Calculated properties

## PtPdSi2 (#9)
LDA results
remark: doubtful: it includes the strain energy of another functional's geometry
ΔH_f: -0.66 eV per atom

## LaNbSi2 (#31)
PBE results
ΔH_f: -0.57 eV per atom

## fluorite-type cobalt disilicide (#225)
LDA results
remark: doubtful: it includes the strain energy of another functional's geometry
ΔH_f: -0.60 eV per atom
lab value: formation enthalpy = -102.9 kJ/mol

## AlGa3P3N (R3m)
PBE results
ΔH_f: -0.36 eV per atom

## CsBiTi2O6 (#123)
MACE-MPA-0 (machine-learned potential) results
ΔH_f: -2.41 eV per atom

## NbNi12Ga3 (P4/mmm)
PBE results
ΔH_f: -0.30 eV per atom

## ordered Ge0.5Sn0.5HfC (#44)
PET-MAD-S 1.6 (machine-learned potential) results
ΔH_f: -0.02 eV per atom

## Bi3TeSe2 (#164)
LDA results
remark: doubtful: it includes the strain energy of another functional's geometry
ΔH_f: -0.22 eV per atom